When a neutral vacant O site (next to 1 Cd and 3 In) in ordered Mg0.5Cd0.5In2O4 (#216) (cell size N_atoms = 28) is calculated with GGA-PBEsol, the average outward movement of the atoms coordinating the defect site is -0.122 Å and the largest displacement of a host atom is 0.418 Å.

When a neutral vacant Y site in Y3TlP4 (#221) (cell size N_atoms = 32) is calculated with GGA-PBEsol (remark: doubtful: a label or description may not fit the structure that was computed), the average outward movement of the atoms coordinating the defect site is -0.612 Å.

When a neutral vacant N site (next to 6 Ti) in ZrTi5N6 (#12) (cell size N_atoms = 24) is calculated with GGA-PBE, the average outward movement of the atoms coordinating the defect site is 0.075 Å and the largest displacement of a host atom is 0.082 Å.

We ran r²SCAN on a neutral vacant Ge site in Ca2Pd3Ge (#166) (cell size N_atoms = 24) and found that its average outward movement of the atoms coordinating the defect site is 0.022 Å and its largest displacement of a host atom is 0.075 Å.

When a neutral vacant Sc site in Cu2ScGaO4 (#164) (cell size N_atoms = 32) is calculated with GGA-PBE, the average outward movement of the atoms coordinating the defect site is 0.166 Å and the largest displacement of a host atom is 0.166 Å.

When a neutral N-on-C antisite in Hf4CN3 (#221) (cell size N_atoms = 32) is calculated with r²SCAN, the average outward movement of the atoms coordinating the defect site is 0.028 Å and the largest displacement of a host atom is 0.028 Å.

We ran GGA-PBEsol on a neutral vacant Cu site (next to 2 O) in Cu8O3S (#111) (cell size N_atoms = 24) and found that its average outward movement of the atoms coordinating the defect site is -0.181 Å and its largest displacement of a host atom is 0.340 Å.

When a neutral vacant Ga site (site 1 of 2) in InGaAlP3 (#156) (cell size N_atoms = 36) is calculated with GGA-PBE, the average outward movement of the atoms coordinating the defect site is -0.036 Å and the largest displacement of a host atom is 0.088 Å.

When a neutral Te vacancy (site 7 of 7) in GeBi2Sb2Te7 (P3m1) (48-atom cell) is calculated with rVV10, the average outward movement of the atoms coordinating the defect site is -0.235 Å and the largest displacement of a host atom is 0.732 Å.

When a neutral Ge vacancy (site 1 of 15) in SnGe15 (P3m1) (48-atom cell) is calculated with r²SCAN, the average outward movement of the atoms coordinating the defect site is -0.346 Å and the largest displacement of a host atom is 0.367 Å.

When a neutral vacant O site (site 3 of 6) in MgCd3Zn2O6 (#156) (cell size N_atoms = 36) is calculated with GGA-PBE, the average outward movement of the atoms coordinating the defect site is -0.065 Å and the largest displacement of a host atom is 0.467 Å.

When a neutral vacant Ti site in KLaTi2O6 (#38) (cell size N_atoms = 30) is calculated with GGA-PBE, the average outward movement of the atoms coordinating the defect site is 0.147 Å and the largest displacement of a host atom is 0.386 Å.

We ran GGA-PBEsol on a neutral vacant As site (site 3 of 3) in ordered InP0.5As0.5 (#6) (cell size N_atoms = 24) and found that its average outward movement of the atoms coordinating the defect site is -0.198 Å and its largest displacement of a host atom is 0.261 Å.

We ran DFT-LDA on a neutral Pt-on-Ge antisite in Pt6Ge2Si (#157) (cell size N_atoms = 27) and found that its average outward movement of the atoms coordinating the defect site is 0.117 Å and its largest displacement of a host atom is 0.810 Å.

We ran r²SCAN on a neutral vacant Si site (site 4 of 5) in ordered W0.75Mo0.25Ge0.25Si1.75 (#25) (cell size N_atoms = 24) and found that its average outward movement of the atoms coordinating the defect site is -0.025 Å and its largest displacement of a host atom is 0.132 Å.

We ran PBE+D3(BJ) on a neutral Se-on-Mo antisite in ordered W0.5Mo0.5S1.5Se0.5 (#156) (cell size N_atoms = 24) and found that its average outward movement of the atoms coordinating the defect site is 0.087 Å and its largest displacement of a host atom is 0.205 Å.